TiSeTe, sheet
functional: GGA-PBEsol
valence band maximum below the vacuum level: 5.31 eV

Ca$_{4}$PBiO (space group I4mm), (100) biaxial strain, ε = -0.5%
functional: PET-MAD-S 1.6 (machine-learned potential)
min. optical phonon freq. at Γ (imag. as negative): 81.75 cm⁻¹